Simulation summary

When Ba on Hf's site next to S on O's site in monoclinic HfO2 (space group P21/c) (charge +1, spin 1/2, on the O site with 3 Hf at a mean 2.08 Å, about C1 symmetry, nucleus: Hf with 6 O at 2.02 to 2.22 Å and 1 S at 2.48 Å, 2.48 Å from the atom with the most spin) is calculated with PBEsol on HSE06 geometries (remark: this charge is never the stable one), the Voronoi atomic spin population ρ is 0.009 electrons.